With r²SCAN, we obtain for orthorhombic AgAl3 (Pmmm, No. 47) (on the lattice of NiAl3) an electronic density of states near the Fermi level (within about 0.2 eV) of 0.315 states/eV per atom.
With PBEsol, we obtain for tetragonal Ta3ZrW2 (P4/mmm, No. 123) (+3% uniaxial strain along [001]) an electronic density of states near the Fermi level (within about 0.2 eV) of 0.964 states/eV per atom, a strain energy of 9.582 meV atom⁻¹ and a uniaxial stress (tension positive) of 5.770 GPa.
Calculations on tetragonal Mg3SnS4 (P4/mmm, No. 123) (+5.4% shear strain between [100] and [001]) with PBEsol+D3(BJ) yield an electronic density of states near the Fermi level (within about 0.2 eV) of 0.023 states/eV per atom.
Calculations on tetragonal Sc2RuPt (P4/mmm, No. 123) (+1% biaxial strain in the (100) plane) with SOGGA (remark: doubtful) yield an electronic density of states near the Fermi level (within about 0.2 eV) of 0.239 states/eV per atom and an average band velocity magnitude at EF of 5.177 10⁵ m/s.